Cs<sub>2</sub>BiF<sub>6</sub> (Fm-3m), (110) surface plane, thickness t = 9.9 Å by DFT-PBEsol -> surface energy per unit area 0.07 J/m^2
BaMg (P4/mmm), (110) surface plane, thickness t = 12.2 Å by HSE12s -> theoretical band gap 0.00 eV
Be<sub>4</sub>FeSi (F-43m), point defect Ru<sub>Fe</sub>, sublattice concentration 1/8 by DFT-HSE06 -> theoretical width of the largest electronic gap close to E<sub>F</sub> 1.310 eV, theoretical gap between the highest occupied and lowest unoccupied levels 1.310 eV
Pt3Cu4 (C2/m), (100) surface, 10.4 Å film by DFT-PBEsol -> work function φ 4.93 eV